crystal & space group & case & functional & remark & result \\
\hline
cubic BAs & - & Bi incorporated on the B sublattice, lowest-energy configuration for each charge state & HSEsol & not checked against measurements & trap level E$_{t}$ − E$_{v}$ (+1/0) 1.02 eV; pressure dependence of the (+1/0) level above E$_{V}$, d(E$_{T}$ − E$_{V}$)/dP -4 meV/GPa; pressure coefficient of the (+1/0) transition level relative to the conduction band, as depth below the CBM -2 meV/GPa \\
perovskite BaZrO3 with 1 Ba for Zr and 1 O vacancy in 8 formula units & - & lowest arrangement found, stress-free, space group P1 & DD-PBE0 on r2SCAN+rVV10 geometries & not checked against measurements & computed E$_{g}$ 4.88 eV \\
α-quartz GeO2 & P3121 & Al on Ge's site next to F on O's site, in its lowest form at each charge & DD-r2SCAN & the supercell may bias an open shell's anisotropy; not checked against measurements & gradient of formation energy against tensile biaxial strain, (001) plane, charge +1, p-type limit (E$_{F}$ at VBM) -3 meV/%; strain derivative of the defect formation energy for uniaxial stress along [100] (tensile strain positive), charge state +1, E$_{F}$ at the VBM, minimum over defect orientations -4 meV/%; upper limit over orientations of the formation energy vs. tensile strain slope, uniaxial stress along [100], charge +1, Fermi energy at the valence band edge 1 meV/% \\
In-Ga-Zn oxide (amorphous, 1:1:2 metal atomic ratio) & - & O atom (bonded to 1 In and 3 Zn at 1.94 to 2.15 Å), melt-quench model no. 8, without defects & r2SCAN with semicore states & such values missed their lab check; a learned potential made the glass & ¹⁷O quadrupole coupling constant (C_Q) 3.09 MHz \\